Simulation summary

r2SCAN+U gives WPbF₅ [C2/c] a total magnetic moment per atom of 0.00 μB per atom.